Simulation summary

amorphous InGaZnO4 of low density (5.24 g/cm³), O atom (bonded to 2 In, 1 Ga and 1 Zn; 3.89 Å from the defect) at interstitial H (charge -1; as H on metal; nearest metals Ga at 1.6 Å, In at 2.0 Å, Ga at 2.9 Å, Ga at 3.1 Å and Ga at 3.1 Å) by LAK on r2SCAN geometries (remark: such values missed their lab check; a learned potential made the glass; usually not the lowest form at this charge) → quadrupole coupling C_Q of ¹⁷O -1.64 MHz